{"formula": "a-SiO2 (4.1 OH/nm²)", "case": "full inhibitor layer of trimethoxy(phenyl)silane (bound by SiPh(OMe)3 + H* → SiC8H11O2* + CH4O), in-plane cell area 1.45 nm², areal density of 2.1 molecules/nm²", "xc": "r2SCAN+rVV10", "remark": "one patch of a glass that a learned potential made; the slab has a lower form; this layer may not form", "average Si-O distance in the surface bonds [Å]": 1.64, "mean Bader charge of the largest adsorbed fragment of a molecule [e]": 0.86, "Δμ per cell vs. the uninhibited surface (positive for positive end outward) [e Å]": 0.62}